compound  symmetry  theory  result
intermetallic ScZr2Ir  Immm  r2SCAN  bulk resistivity times mean free path along the axis where the product is largest 20.9 ×10⁻¹⁶ Ω m²
GaMoO4F  P4/nmm  r2SCAN shifted to the HSE06 gap  long-wavelength refractive index 1.94; high-frequency dielectric constant 3.75; index of refraction n for 589 nm light 1.98; Δn (long-wavelength limit) 0.099; optical birefringence at 589 nm 0.110; Abbe no. 30
intermetallic YRu2Ga3  Cmcm  r2SCAN  bulk resistivity times mean free path along the axis where the product is largest 22.9 ×10⁻¹⁶ Ω m²
zinc vanadium oxide Zn3V2O8  C2/c  r2SCAN  Pugh's ductility index (B/G) 2.87; P-wave velocity VP 5.52 km s⁻¹; transverse elastic wave velocity vt 2.69 km s⁻¹; Debye-averaged speed of sound 3.02 km s⁻¹; characteristic Debye temperature Θ 391 K; minimum lattice thermal conductivity κ_min 1.1 W m⁻¹ K⁻¹
IrTe8I5  P-1  r2SCAN+rVV10  energy spacing of the two uppermost valence bands 0.00 eV
YPd12Bi3  P4/mmm  r2SCAN  stiffness matrix element C11 188 GPa; stiffness matrix element C12 110 GPa; stiffness matrix element C13 122 GPa; stiffness matrix element C33 180 GPa; stiffness matrix element C44 52.6 GPa; stiffness matrix element C66 39.2 GPa
orthorhombic Ca2Ge  -  r2SCAN  dE_g/dP -48.9 meV/GPa; theoretical slope of Eg versus the natural logarithm of volume 1.83 eV; theoretical change in the smallest direct energy gap per unit volumetric strain 1.83 eV; bulk modulus 37.5 GPa
intermetallic BaAu4Sn6  P-6m2  r2SCAN  electric field gradient Vzz at Ba -2.14 ×10²¹ V/m²; EFG asymmetry (Ba) 0.00; magnitude of e²qQ/h at the Ba site 12.2 MHz; highest-frequency Ba NQR line 6.11 MHz
titanium iridium phosphide TiIrP  Pnma  r2SCAN  heat of formation -1.1 eV atom⁻¹
LaRuGe  I4/mmm  r2SCAN  NN Ru–Ge separation 2.60 angstrom; NN La–Ru separation 3.00 angstrom
Mg2Rh5ZnP2  P4/mbm  r2SCAN  electronic DOS at the Fermi energy 0.26 per eV per atom
AgSnGeO5  C2/c  r2SCAN  volume per atom 13 Å³ per atom